At the HSE06 on r²SCAN+rVV10 geometries level, vacancy-compensated Nd-doped ZrO2 in the antipolar Pbca structure, 18.8% Nd on cation sites, 4.69% V_O on O sites (0 GPa, Zr26Nd6O61 quasirandom supercell, single configuration) (remark: not checked against measurements) shows an energy referenced to the monoclinic P2_1/c phase of 14.8 meV per formula unit. At the r²SCAN+rVV10 level, antipolar orthorhombic (Pbca) HfO2 with Si on 12.5% of the cation sites, with the dopants clustered on neighbouring sites (variable-cell relaxation to zero stress, Hf28Si4O64 supercell) (remark: not checked against measurements; the monoclinic phase is strongly distorted) shows an energy referenced to the monoclinic P2_1/c phase of 91.2 meV per formula unit. According to HSE06 on r²SCAN+rVV10 geometries, antipolar orthorhombic (Pbca) ZrO2 with Ge on 18.8% of the cation sites (stress-free, one quasi-random Zr26Ge6O64 cell) (remark: not checked against measurements; the monoclinic phase is strongly distorted) has an energy referenced to the monoclinic P2_1/c phase of 120.1 meV per formula unit.